{"compound": "zircon-type ZrSiO4", "system": "Zr-site Pb, using elemental reference phases for the atomic chemical potentials", "method": "r²SCAN with HSE06 band edges", "remark": "not checked against measurements", "defect formation energy at mid-gap [eV]": 9.27, "most stable charge state with the Fermi level at midgap [e]": 0.00}
{"compound": "zinc-blende GaSb", "space_group": "F-43m", "system": "Bi on Sb's site, with the pure elements as reservoirs", "method": "HSE06 hybrid DFT", "remark": "an unsure finite-size correction; not checked against measurements", "defect formation energy at mid-gap [eV]": 0.49, "most stable charge state with the Fermi level at midgap [e]": 0.00, "E_form at the VBM (q = 0) [eV]": 0.49}
{"compound": "B-Nb2O5", "space_group": "C2/c", "system": "Nb-site Ce, using elemental reference phases for the atomic chemical potentials", "method": "HSE06 hybrid DFT", "remark": "a hybrid suits this metal reservoir poorly; not checked against measurements", "defect formation energy at mid-gap [eV]": -0.35, "most stable charge state with the Fermi level at midgap [e]": -1, "E_form at the VBM (q = +3) [eV]": -3.40, "E_form at the VBM (q = -1) [eV]": 1.69, "E_form at the VBM (q = -2) [eV]": 5.10}
{"compound": "FeSi-type RuSi", "space_group": "P213", "system": "interstitial Pd, with the pure elements as reservoirs", "method": "HSE06 hybrid DFT", "remark": "an unsure finite-size correction; a lower state may be missing; a hybrid suits this metal reservoir poorly; not checked against measurements", "defect formation energy at mid-gap [eV]": 4.97, "most stable charge state with the Fermi level at midgap [e]": 0.00, "E_form at the VBM (q = 0) [eV]": 4.97, "E_form at the VBM (q = -1) [eV]": 5.35}
{"compound": "rhombohedral Pb2ZrTiO6", "space_group": "R3m", "system": "Pb-site Nb, Wyckoff site 3a, coordination number 9 with O ligands, mean distance 2.77 Å, each chemical potential equal to the energy per atom of the pure element", "method": "r²SCAN with HSE06 band edges", "remark": "a lower state may be missing; not checked against measurements", "defect formation energy at mid-gap [eV]": -2.25, "most stable charge state with the Fermi level at midgap [e]": 3}
{"compound": "MgZnSe2", "space_group": "P-4m2", "system": "Si on Se's site, an ordered alloy, with the pure elements as reservoirs", "method": "r²SCAN+rVV10 with HSE06 band edges", "remark": "not checked against measurements", "defect formation energy at mid-gap [eV]": 4.69, "most stable charge state with the Fermi level at midgap [e]": 0.00}
{"compound": "monoclinic B4C", "space_group": "Cm", "system": "Pt at an interstitial site, using elemental reference phases for the atomic chemical potentials", "method": "rev-vdW-DF2 with HSE06 band edges", "remark": "a lower state may be missing; not checked against measurements", "defect formation energy at mid-gap [eV]": 6.48, "most stable charge state with the Fermi level at midgap [e]": 0.00}
{"compound": "tetragonal HfSiO4", "space_group": "I4_1/amd", "system": "Hf-site vanadium, using elemental reference phases for the atomic chemical potentials", "method": "rev-vdW-DF2 with HSE06 band edges", "remark": "not checked against measurements", "defect formation energy at mid-gap [eV]": 5.33, "most stable charge state with the Fermi level at midgap [e]": -1}
{"compound": "zinc-blende ZnS", "space_group": "F-43m", "system": "interstitial Pt, with the pure elements as reservoirs", "method": "HSE06 hybrid DFT", "remark": "a lower state may be missing; a hybrid suits this metal reservoir poorly; not checked against measurements", "defect formation energy at mid-gap [eV]": 2.37, "most stable charge state with the Fermi level at midgap [e]": 0.00, "E_form at the VBM (q = +2) [eV]": 1.01, "E_form at the VBM (q = +1) [eV]": 1.59, "E_form at the VBM (q = 0) [eV]": 2.37}
{"compound": "tetragonal Al2SbAs", "space_group": "P-4m2", "system": "Pd at an interstitial site, ordered structure, atoms exchanged with the bulk elements", "method": "rev-vdW-DF2 with HSE06 band edges", "remark": "a lower state may be missing; not checked against measurements", "defect formation energy at mid-gap [eV]": 0.53, "most stable charge state with the Fermi level at midgap [e]": 0.00}
{"compound": "cubic Mg3CdTe4", "space_group": "P-43m", "system": "Te-site B, ordered structure, atoms exchanged with the bulk elements", "method": "r²SCAN+rVV10 with HSE06 band edges", "remark": "not checked against measurements", "defect formation energy at mid-gap [eV]": 5.94, "most stable charge state with the Fermi level at midgap [e]": -1}
{"compound": "rhombohedral BaTiO3", "system": "Ba-site Na, using elemental reference phases for the atomic chemical potentials", "method": "r²SCAN with HSE06 band edges", "remark": "not checked against measurements", "defect formation energy at mid-gap [eV]": 3.84, "most stable charge state with the Fermi level at midgap [e]": -1}
{"compound": "cristobalite-like GeSe2", "space_group": "I-42d", "system": "N at an interstitial site, using elemental reference phases for the atomic chemical potentials", "method": "rev-vdW-DF2 with HSE06 band edges", "remark": "a lower state may be missing; not checked against measurements", "defect formation energy at mid-gap [eV]": 2.12, "most stable charge state with the Fermi level at midgap [e]": 0.00}
{"compound": "galena (PbS)", "space_group": "Fm-3m", "system": "interstitial Na, with the pure elements as reservoirs", "method": "HSE06 hybrid DFT", "remark": "a lower state may be missing; not checked against measurements", "defect formation energy at mid-gap [eV]": -0.02, "most stable charge state with the Fermi level at midgap [e]": 1, "E_form at the VBM (q = +1) [eV]": -0.42}
{"compound": "ferroelectric LiNbO3", "system": "Li-site vanadium, using elemental reference phases for the atomic chemical potentials", "method": "rev-vdW-DF2 with HSE06 band edges", "remark": "not checked against measurements", "defect formation energy at mid-gap [eV]": -2.01, "most stable charge state with the Fermi level at midgap [e]": 4}
{"compound": "orthorhombic Sb2Se3", "system": "F at an interstitial site, using elemental reference phases for the atomic chemical potentials", "method": "rev-vdW-DF2 with HSE06 band edges", "remark": "a lower state may be missing; not checked against measurements", "defect formation energy at mid-gap [eV]": -2.60, "most stable charge state with the Fermi level at midgap [e]": -1}